With r²SCAN+rVV10 with HSE06 band edges, we obtain for Fm-3m SrSe(100) on Fm-3m PbTe(100) a hole barrier from SrSe into PbTe of -1.25 eV and an electron barrier from PbTe into SrSe of 1.31 eV.